DFT results

DFT-HSE06 run on C on O's site near the interface of amorphous HfO2 on amorphous InGaZn4O7, 0.2 Å into the amorphous HfO2 from interface 1 (remark: one site in one model; shallow levels aren't counted; includes a wider rearrangement of the stack; its depth differs with its charge) finished: stable charge with the Fermi level at the VBM of amorphous InGaZn4O7 = 6 e, stable charge with the Fermi level at the CBM of amorphous InGaZn4O7 = 4 e